Computed values

The (010) surface of CaNb₂O₆ [C2/m, monoclinic] (film 3.8 angstroms in thickness) was studied in HSE12s (remark: doubtful: it includes the strain energy of another functional's geometry), where its surface energy σ equals 0.79 J m-2.
F₆FrRu [R3̄m, rhombohedral] was studied in HISS (remark: doubtful), where its electron effective mass m* equals 6.73 m_0.
EuSn₂Zn₂ [P4/nmm, tetragonal] was studied in r2SCAN meta-GGA, where its electronic DOS in a window of about ±0.2 eV centered on the Fermi energy equals 0.243 states/eV per atom, its spin polarisation near the Fermi level equals 12.30 % and its highest spin magnetic moment among all atomic sites equals 6.955 Bohr magnetons.
BeMn₅Te₆ [Cm, monoclinic] was studied in MACE-MPA-0 (machine-learned potential) (remark: not the ground state), where its formation enthalpy equals -0.15 eV atom⁻¹.
Within PET-OMat-S (machine-learned potential), Rh replacing Co in CoPtRuTa [Pmmm, orthorhombic] (on 1 of 8 sublattice sites) is found to have a substitution energy E_sub of -0.49 eV.
Within HLE17, ordered FeGa₀.₅Al₀.₅ [Fm3̄m, cubic] is found to have an electronic DOS in a window of about ±0.4 eV centered on the Fermi energy of 1.153 states/eV per atom, a spin polarisation near the Fermi level of -72.51 % and a highest spin magnetic moment among all atomic sites of 2.058 Bohr magnetons.
Ir replacing Co in CoGe₄Pd [R3̄m, rhombohedral] (on 1 of 4 sublattice sites) was studied in r2SCAN-L (remark: doubtful: it includes the strain energy of another functional's geometry), where its substitution energy E_sub equals -0.27 eV.
Within rVV10, a nanosheet of GeMnTe₃ [R3̄, rhombohedral] (1L) is found to have a formation enthalpy of 0.04 eV atom⁻¹.
Ti replacing Si in Si₂Ta [P3₁12, trigonal] (on 1 of 18 sublattice sites) was studied in DFT (PBEsol), where its electronic DOS in a window of about ±0.4 eV centered on the Fermi energy equals 0.342 states/eV per atom.
A (010)-oriented slab of ScZn₂Zr (~14 Å slab cut parallel to {110} of the cubic parent structure, with Lu occupying the outermost Sc sites) was studied in optB88-vdW, where its E_vac − EF equals 3.37 eV.
Al₅NiRu₄ [P4/mmm, tetragonal] was studied in MACE-MPA-0 (machine-learned potential), where its bulk modulus B equals 184 GPa.
Within PBEsol+DMFT, AlNiTi₂ [P4/mmm, tetragonal] is found to have a maximum long-time d-shell magnetic moment in the paramagnetic phase of 0.240 Bohr magnetons and a largest equal-time local magnetic moment of any d shell of 1.668 Bohr magnetons.
ordered Ga₀.₇₅Al₀.₂₅Sb [Amm2, orthorhombic] was studied in r2SCAN meta-GGA, where its cell length a equals 4.349 angstrom, its b lattice parameter equals 8.694 angstrom, its c-axis length equals 12.28 angstrom, its density ρ equals 5.172 g/cm3, its nearest-neighbor distance averaged over all atoms equals 2.658 angstrom and its average distance d_avg from Sb to the 4 nearest atoms equals 2.661 angstrom.
Ag₂MgSSiTe₃ [Cm, monoclinic] was studied in DFT (PBEsol), where its electron effective mass m* equals 0.12 m_0.
Ga replacing Cd (next to 4 S) in Cd₃S₂Se [Pmn2₁, orthorhombic] (on 1 of 12 sublattice sites) was studied in r2SCAN meta-GGA, where its calculated maximum gap around the Fermi energy equals 0.901 eV and its calculated HOMO-LUMO gap equals 0.000 eV.
Within r2SCAN meta-GGA, a neutral Al vacancy defect in AlGa₂InP₄ [Pmm2, orthorhombic] (supercell of 32 atoms) (remark: doubtful: the moment doesn't fit the electron count, so bands are partly filled on this k-mesh) is found to have a net magnetic moment of the simulation cell (spin only) of 1.669 Bohr magnetons and a highest spin magnetic moment among all atomic sites of 0.376 Bohr magnetons.